Task: estimate the HSE06 result for Rh substituting for Si in 4H-SiC (on the hexagonal site of Si, net spin 1 μB at charge 0 and 2 μB at charge -1) (remark: from an extrapolated curve; such barriers missed their lab check, and real ones can be far lower).
Answer: classical capture barrier from the configuration-coordinate curves (electron capture at charge 0) 0.36 eV

Task: estimate the r²SCAN result for decohesion between adjacent (0001) planes in Zn in P6_3/mmc, no. 194 (cut between atomic planes 2.46 Å apart).
Answer: rigid separation energy (at a rigid opening of 0.15 Å) 0.023 J/m², rigid separation energy (at a rigid opening of 0.3 Å) 0.074 J/m², rigid separation energy (at a rigid opening of 0.45 Å) 0.133 J/m², rigid separation energy (at a rigid opening of 0.6 Å) 0.193 J/m², rigid separation energy (at a rigid opening of 0.8 Å) 0.273 J/m² and rigid separation energy (at a rigid opening of 1.05 Å) 0.365 J/m²

Task: estimate the r2SCAN+rVV10 result for an I atom (in HfI2; bonded to Hf; one of 2 alike) of the adsorbed product of the step O-H* + O-HfI3* → (O)2HfI2* + HI (earlier: HfI4 binds at O-H and loses I as HI) on amorphous SiO2 bearing 4.1 OH groups per square nanometer (coverage 0.69 per nm²) (remark: one small patch, and a learned potential made the glass; the surface is metastable, as it has a lower form; the product may have lower forms).
Answer: bond length I-Hf 2.69 Å and height above the adsorbate-free surface's top heavy atom 3.0 Å

Q: What does r²SCAN give for an In atom (bonded to 6 O at 2.15 to 2.32 Å) in amorphous In-Ga-Zn oxide (In:Ga:Zn = 5:1:6) (defect-free, quenched sample 1) (remark: such values missed their lab check, which had only other elements; a learned potential made the glass)?
A: The quadrupole coupling C_Q of ¹¹⁵In is 105 MHz and the field-gradient asymmetry η is 0.06.

Task: estimate the HSE06-D3(BJ)//r2SCAN+rVV10 result for the reaction Zn* + 2 HCl(g) + 2 CO(g) → Zn vacancy holding 2 H + ZnCl2(CO)2(g) at a top Zn atom (originally bonded to 3 O) on pristine wurtzite ZnO(10-10) (1.34 nm² cell) (remark: not checked against measurements).
Answer: overall reaction energy per atom removed -1.56 eV

Task: estimate the RPBE//rev-vdW-DF2 result for SiH2Cl adsorbed on Cu(111) (remark: the same calculation in rev-vdW-DF2 missed its lab check).
Answer: formation energy (against SiH4(g), HCl(g) and H2(g)) -0.62 eV

Q: What does r2SCAN+rVV10 give for a ferroelectric o-phase (Pca21) Hf0.5Zr0.5O2 (001) layer between two grounded Mo (110) contacts (8 cation planes thick, ordered alloy, bcc Mo strained to fit the film, abrupt single-domain model, polarization counted from cubic fluorite, polarized from bottom to top, with one O moved from the film's outermost layer into the electrode at the top interface, one per 79 Å², neutral cell, planes counted from the interface that the polarization points away from) (remark: not checked against measurements)?
A: The defect-induced band shift relative to the Fermi level in cation plane 7 is 0.05 eV and the defect-induced band shift relative to the Fermi level in cation plane 8 is 0.04 eV.

Q: What does HSE06 give for wurtzite-type GaN with dysprosium substituted on 4.17% of the cation sites (stress-free, one quasi-random Ga46Dy2N48 cell, single domain) (remark: not checked against measurements)?
A: The piezoelectric constant e33 is 0.87 C/m², the piezoelectric constant e31 is -0.44 C/m², the piezoelectric constant e15 is -0.30 C/m² and the piezoelectric constant e31,f of a clamped film is -0.68 C/m².

Task: estimate the HSE06 result for near-interface O vacancy in Al2O3/GaN(0001) (1.7 Å into the amorphous Al2O3 from interface 2, the N face, (000-1), of GaN against Al2O3, at a site bonded to 3 Al) (remark: one site in one model; the defect moves or rebonds away from this site).
Answer: net spin moment (charge state 0) 0.00 μB and shortest distance across the vacancy, Al-Al (charge state 0) 3.34 Å

Task: estimate the r2SCAN+rVV10 with HSE06 band edges result for Fe on W's site in 2H-WS2 in P63/mmc (remark: a charge may not be stable; this method missed its lab check).
Answer: highest stable charge 1 e and lowest stable charge -3 e

Task: estimate the B2GP-PLYP-D3(BJ)//ωB97X-D3(BJ) result for gaseous Re(NH2) (name: amidorhenium) (remark: not checked against measurements).
Answer: vertical ionization energy 7.24 eV, adiabatic ionization energy 7.20 eV and vertical electron affinity 0.47 eV

Task: estimate the r2SCAN + spin-orbit coupling result for Pt2CuIn in P4/mmm, no. 123 (remark: not checked against measurements).
Answer: product ρλ of resistivity and mean free path (constant mean free path, along a) 19.2 ×10⁻¹⁶ Ω m², product ρλ of resistivity and mean free path (constant mean free path, along c) 11.7 ×10⁻¹⁶ Ω m² and product ρλ of resistivity and mean free path (constant mean free path, averaged over directions) 15.8 ×10⁻¹⁶ Ω m²

Task: estimate the ωB97M(2)//PBE0-D3(BJ) result for the gas-phase reaction ZrMeCl3 → ZrMeCl2 + Cl (remark: not checked against measurements).
Answer: bond dissociation enthalpy at 298 K 495.9 kJ/mol

Q: What does LAK ΔSCF on r2SCAN geometries give for a Hf atom (bonded to 6 O at 2.04 to 2.31 Å; 2.7 Å into the monoclinic HfO2(010) from the electrode's outer plane) in a stack of sandwich of m-phase HfO2(010) between molybdenum (110) slabs (oxygen content raised by 5.6 atoms per nm²) (remark: atoms' shifts narrowly missed their lab check; one small model of the interface; a final state screened by an electron from the metal, up to 1 eV under the poorly screened one; the shift's zero is unsure by a few tenths of an eV; the frozen core made Hf's shifts 21% too large in test molecules)?
A: The core-level Hf 4f binding-energy shift (relative to the mean line 3 to 5.5 Å from the metal in the monoclinic HfO2(010)) is -0.75 eV.

Task: estimate the transition-state theory on rev-vdW-DF2//r2SCAN+rVV10 result for the reaction HfCp2Cl2 → Hf(C5H5)2Cl* + Cl* (HfCp2Cl2 = dichlorobis(cyclopentadienyl)hafnium) at a full inhibitor layer of aniline (bound by aniline → C6H6N* + ½ H2; 2.0 per nm²), less one molecule per cell, on pristine W(110) (1.48 nm² cell, gas at 10 Pa) (remark: not checked against measurements; with estimated vibrations).
Answer: Arrhenius activation energy of the reaction from the adsorbed state (250 °C) 0.28 eV, log10 of the rate constant of the reaction from the adsorbed state in s⁻¹ (250 °C) 10.4, log10 of the reverse rate constant in s⁻¹ (250 °C) 7.7 and log10 of the forward rate per site in s⁻¹, ignoring the reverse reaction (250 °C) 4.1

Task: estimate the r²SCAN result for Be on Ga's site next to S on O's site in β-Ga2O3 in C2/m (charge +3, at a 6-fold site of Ga and a 4-fold site of O, C1 but nearly Cs symmetry, atom: the defect's Be, with 3 O and 1 S as neighbours) (remark: the structure may be metastable in r2SCAN).
Answer: on-site force constant (stiffest axis, with all other atoms held) 17.8 eV/Å², on-site force constant (middle axis, with all other atoms held) 14.0 eV/Å² and on-site force constant (softest axis, with all other atoms held) 9.24 eV/Å²

Task: estimate the r2SCAN + Landauer transport result for P at the Σ5 CSL twist boundary on the (001) plane of fcc Ir (substituting for Ir, 2.71 solute atoms per nm²) (remark: this method missed its lab check on pure metals' clean boundaries; the solute changed the boundary's structure; may not be converged).
Answer: specific resistance added to the clean boundary's 0.207 fΩ m², specific resistance 0.811 fΩ m², mean electron reflection probability 62.2 % and Landauer conductance per area 0.7668 ×10¹⁵ S/m²

Q: What does r²SCAN give for an unsupported (112) film with a thickness of 1.14 nm, made of Al3Ti in I4/mmm, no. 139 (D022 structure, 5 atomic layers) (remark: magnetic here, unlike the bulk, perhaps spuriously; functionals differ widely on its moments)?
A: The density of states at the Fermi level is 0.479 states/(eV atom).

Task: estimate the DD-r2SCAN result for Y substituting for Ge in rutile GeO2 in P4_2/mnm, no. 136 (in its lowest form at each charge) (remark: not checked against measurements).
Answer: transition level above valence band (0/-1) 0.96 eV, pressure coefficient of the transition level's height above the valence band (0/-1) 0 meV/GPa and pressure coefficient of the transition level's depth below the conduction band (0/-1) 52 meV/GPa

Q: What does r2SCAN+rVV10//rev-vdW-DF2 give for C2H2 on Mo(111) (remark: the same calculation in rev-vdW-DF2 missed its lab check on binding energies)?
A: The harmonic free energy of adsorption at 10 Pa (200 °C) is -2.59 eV, the harmonic free energy of adsorption at 10 Pa (300 °C) is -2.33 eV and the harmonic free energy of adsorption at 10 Pa (400 °C) is -2.07 eV.

Task: estimate the PBEsol result for tetragonal (P42/nmc) HfO2 co-doped with Al on 12.5% and Ti on 6.25% of the cation sites, with compensating vacancies on 3.12% of the O sites (stress-free, one quasi-random Hf26Al4Ti2O62 cell) (remark: the same calculation in r2SCAN+rVV10 missed its lab check; the polar phase is strongly distorted; the tetragonal cell is distorted, and is tetragonal only on average).
Answer: energy relative to the polar Pca21 phase -42.3 meV per formula unit

Q: What does RPBE give for Al(111) under 1.5% of biaxial tension?
A: The work function is 3.89 eV.

Task: estimate the HSE06 (relaxed in HSE06) result for chlorine interstitial defect in amorphous In-Ga-Zn oxide of metal composition In:Ga:Zn = 4:1:1 (at a site where it rests at charge -1 as a chloride ion, with Cl bonded to Zn at 2.43 Å, In at 2.49 Å, In at 2.70 Å, In at 2.97 Å, Fermi level at the conduction band minimum, against ½Cl2) (remark: a learned potential made the glass; not checked against measurements; one site in one model).
Answer: formation energy (charge -1) 0.00 eV

Q: What does RPBE//r2SCAN+rVV10 give for the reaction OH* + MeSO3H → O3SMe* + H2O (surface group's replacement) on hydroxylated hexagonal La2O3(0001) surface with 10.0 OH/nm² (1.20 nm² cell) (remark: not checked against measurements; the product isn't quite the equation's)?
A: The reaction energy (from the separated reactants to the separated products) is -0.95 eV, the reaction energy (from the separated reactants to the adsorbed products, before desorption) is -1.05 eV and the desorption energy of the gaseous product is 0.10 eV.

Q: What does r²SCAN give for an In atom (neighbours O at 2.08, 2.09, 2.12, 2.17 and 2.22 Å; nearest metal Zn at 3.02 Å; 2.47 Å from the defect) at an O vacancy (charge +2; the missing O was bonded to 2 In and 2 Ga; nearest metals In at 2.2 Å, In at 2.5 Å, Ga at 2.5 Å, Ga at 2.6 Å and In at 3.0 Å) in amorphous mixed oxide of indium, gallium and zinc in the atomic proportions 2:1:1 (remark: such values missed their lab check, which had only other elements; a learned potential made the glass; includes a lasting rearrangement of the glass)?
A: The quadrupole coupling C_Q of ¹¹⁵In is -165 MHz and the field-gradient asymmetry η is 0.15.

Task: estimate the ωB97X-D3(BJ) result for gaseous HfCp2Br⁺ (singlet, cation of: bromobis(cyclopentadienyl)hafnium).
Answer: Hirshfeld charge on the Hf atom 0.68 e, Hirshfeld charge on each cyclopentadienyl ligand 0.23 e and Hirshfeld charge on the Br atom -0.14 e

Task: estimate the rev-vdW-DF2 on r2SCAN+rVV10 geometries result for the reaction Ga-O + H2 → Ga-H + H-O of one molecule with one Ga-O bond in amorphous InGaZnO4 network (at one 2.13 Å bond picked for a low transition state, with the attacked Ga bonded to 5 O, and the leaving O to 2 Zn, 1 In and 1 Ga at angles of 93°, 121° and 129° to the bond) (remark: the same calculation in r2SCAN+rVV10 missed its lab check on reaction energies; a learned potential made the glass; the search is unsure in glasses with a metal; reducing the cations instead may be far more favourable).
Answer: reaction energy (from the free gas and the empty glass, negative if favourable) 0.79 eV

Q: What does PBEsol ΔSCF on r2SCAN geometries give for Al substituting for Hf complexed with Sn substituting for Hf in monoclinic HfO2 in P2_1/c, no. 14 (charge -1, atom: O with 1 Al at 1.92 Å, 1 Sn at 2.07 Å and 1 Hf at 2.14 Å, 1.9 Å from the defect) (remark: such values missed their lab check)?
A: The core-level O 1s binding-energy shift (relative to the same site in the perfect crystal) is -0.32 eV and the core-level O 1s binding-energy shift (relative to the mean over O's sites in the perfect crystal) is -0.56 eV.

Q: What does PBE0-D3(BJ)/SMD//B3LYP-D4 with no outer waters give for the aqueous equilibrium [Mn(H2O)6]²⁺ + F⁻ ⇌ [MnF(H2O)5]⁺ + H2O (remark: the same calculation in ωB97M-V/SMD missed its lab check; the method's mean absolute error on like measurements is 8.8 log units)?
A: The log10 of the binding constant at 25 °C is 14.2.

Q: What does PBEsol on r2SCAN geometries give for amorphous TaN with one added Ru atom (relaxed from the largest voids, mean over sites) (remark: the same calculation in r2SCAN missed its lab check; a learned potential made the glass; some hops end in hardly any well; single hops understate the barrier to diffusion)?
A: The barrier of the easiest single hop is 1.66 eV and the solution energy at the easiest hop's saddle (against bulk Ru) is 2.19 eV.

Task: estimate the B2GP-PLYP-D3(BJ)//ωB97X-D3(BJ) result for the gas-phase dissociative electron attachment e⁻ + Cu(acac)(CO) → Cu(acac)⁻ + CO (acac: acetylacetonato) (remark: not checked against measurements).
Answer: thermochemical threshold energy at 0 K 1.46 eV

Task: estimate the transition-state theory on optB88-vdW//r2SCAN+rVV10 result for GeH4 adsorbed on bare Si(100), with buckled dimers (p(2×2)) (1.18 nm² cell) (remark: not checked against measurements).
Answer: Arrhenius activation energy of molecular desorption (250 °C) 0.39 eV, log10 of the rate constant of molecular desorption in s⁻¹ (150 °C) 10.2, log10 of the rate constant of molecular desorption in s⁻¹ (250 °C) 11.1, log10 of the rate constant of molecular desorption in s⁻¹ (350 °C) 11.6 and log10 of the rate constant of molecular desorption in s⁻¹ (450 °C) 12.0